First-principles data

Formula, Case, Theory, Remark, Result
rhombohedral perovskite LaAlO3, complex of hafnium incorporated on the aluminum sublattice and an aluminum monovacancy (Hf(Al)–V(Al)), r2SCAN, the host may rearrange around Hf_Al–v_Al(+1), binding energy (positive if they attract) (Hf_Al(+1) + v_Al(0) → Hf_Al–v_Al(+1)) -0.06 eV
AlN (aluminum nitride), complex of carbon incorporated on the nitrogen sublattice and lithium incorporated on the aluminum sublattice (C(N)–Li(Al)), HSE06, C_N–Li_Al(+4) can rearrange into a lower defect; C_N–Li_Al(+4) may not be converged; C_N–Li_Al can rearrange into a lower defect, binding energy (positive if they attract) (C_N(+3) + Li_Al(+1) → C_N–Li_Al(+4)) 5.88 eV